With r2SCAN ΔSCF on r2SCAN+rVV10 geometries, we obtain for a surface Co atom (bonded to 7 Si, and to I of the adsorbate; 0.6 Å below the adsorbate-free surface's top heavy atom) beside reacted TiI4 (split into I3Ti (on Co and Si) and I (on Co and Si)) on clean Si-Co-Si trilayer-terminated CoSi$_{2}$(111) (adsorbed at a surface density of 0.91 × 10¹⁴ per cm²) (remark: its lab check passed, but had no case like this; its calibration, in a metal, may not carry over; other products may be lower) a BE(Co 2p3/2) relative to the Fermi edge with single-line experimental calibration of 778.35 eV.
With r2SCAN ΔSCF on r2SCAN+rVV10 geometries, we obtain for a surface Co atom (bonded to 9 Co, and to I and Hf of the adsorbate; level with the adsorbate-free surface's top heavy atom; one of 2 alike) beside intact adsorbed HfI4 on clean Co(0001) surface (adsorbed at a surface density of 1.19 × 10¹⁴ per cm²) (remark: its lab check passed, but had no case like this; its calibration, in a metal, may not carry over; about the mean of a spin-split line) a BE(Co 2p3/2) relative to the Fermi edge with single-line experimental calibration of 778.30 eV.